{"formula": "Heusler TiZr2Al", "case": "on the lattice of HfZr2Al", "xc": "rSCAN", "mean density of states in a window of roughly ±0.2 eV centred on EF [states/eV per atom]": 0.711, "mean magnitude of the group velocity on the Fermi surface [10⁵ m/s]": 3.126, "spin polarization near the Fermi level [%]": -33.93, "max. atomic spin moment ms [μB]": 1.535}
{"formula": "AsSbSeTe2", "case": "two-dimensional crystal, +1.5% biaxial strain in its plane", "xc": "PBE", "mean nearest-neighbor separation [Å]": 2.918, "thickness excluding van der Waals radii [Å]": 6.773, "smallest first-neighbour distance of antimony [Å]": 2.988, "longest Sb–neighbour distance in the first coordination sphere [Å]": 3.012}
{"formula": "cubic TaWCo4", "sg": "F-43m, No. 216", "case": "no spin", "xc": "PBE", "mean density of states in a window of roughly ±0.2 eV centred on EF [states/eV per atom]": 1.718, "E − E(FM start) [meV per Co atom]": 2.85}
{"formula": "Y2OTe2", "sg": "P-6m2", "case": "+1% uniaxial strain along [0001]", "xc": "HSE06", "calculated minimum vertical band gap [eV]": 1.494}